Computed values

LaAl<sub>3</sub>O<sub>6</sub> [#36] / r²SCAN+rVV10 / theoretical energy gap 4.4 eV
Ag<sub>3</sub>AlP<sub>2</sub> [#72] / r²SCAN+rVV10 / theoretical energy gap 0.9 eV